DFT results

CO2 [P42/mnm], started as P41212 | MACE-MPA-0 (machine-learned potential) (remark: doubtful: it includes the strain energy of another functional's geometry) | ΔEf -1.50 eV atom⁻¹
HfIr₂VO₈ [C222] | r²SCAN | ΔEf -1.89 eV atom⁻¹
HfW₂Se₈ [P3̄m1] | vdW-DF2 | ΔEf -0.38 eV atom⁻¹
NdGaO₃ [Pm3̄m] | r²SCAN | ΔEf -2.75 eV atom⁻¹
Fr₂KI₃ [P3̄m1], ordered P3m1 structure with 17% unlike-atom pairs | PET-MAD-S 1.6+D3(BJ) (machine-learned potential) | ΔEf -1.88 eV atom⁻¹
SrNi₃O₄ [P4/mmm] | r²SCAN | ΔEf -1.48 eV atom⁻¹
SrAuTeF [P4/nmm] | PBEsol+D3 | ΔEf -1.88 eV atom⁻¹
Cu3Ag2Zn [Cmmm] | MACE-MPA-0 (machine-learned potential) (remark: doubtful: it relaxed to a cell whose proportions differ from the given one's by over 8%) | ΔEf 0.04 eV atom⁻¹
LuScCu₂O₂Se₂ [P4mm] | r²SCAN | ΔEf -2.08 eV atom⁻¹
RbSrSb [P6₃/mmc] | MACE-MPA-0 (machine-learned potential) | ΔEf -0.72 eV atom⁻¹
Hf₂FeCo₂ [Immm] | SevenNet-l3i5 (machine-learned potential) | ΔEf -0.37 eV atom⁻¹
LiAl₂ [Fm3̄m] | LDA | ΔEf 0.17 eV atom⁻¹